Formula, System, Method, Remark, Configuration coordinate displacement ΔQ for the +1/0 transition [amu^½ Å], ΔR_max between charge states +1 and 0 [Å]
monoclinic hafnium(IV) oxide, "Sn_Hf-V_O associate, on the O site with 3 Hf neighbours at a mean 2.08 Å, net spin 1 μB at charge +1 and 0 μB at charge 0", DD-r2SCAN, one charge is never the lowest (negative U), 4.64, 0.37